First-principles data

When the WN(10-10) (P-6m2)/LaAsTe(001) (Pnma) contact is calculated with r2SCAN+rVV10 with HSE06 band edges (remark: this method failed a lab check: a barrier's change between two metals on one substrate), the n-SBH is 0.188 eV and the p-SBH is 0.267 eV. When P4/mmm NbIr(101) on R-3c Ga2O3(0001) is calculated with r2SCAN+rVV10 with HSE06 band edges (remark: this method failed a lab check: a barrier's change between two metals on one substrate), the n-SBH is 0.923 eV and the p-SBH is 3.71 eV. We ran r2SCAN+rVV10 with HSE06 band edges on the Nb2Se3(10-1) (P21/m)/Al2O3(01-12) (R-3c) contact (remark: this method failed a lab check: a barrier's change between two metals on one substrate) and found that its n-SBH is 4.89 eV and its p-SBH is 3.30 eV. We ran r2SCAN with HSE06 band edges on an Ir contact to ZnTe(110) (remark: this method failed a lab check: a barrier's change between two contacts on one III–V crystal; this method failed a lab check: a barrier's change between two nitrides or other such compounds on Si or Ge) and found that its n-SBH is 1.36 eV and its p-SBH is 0.594 eV.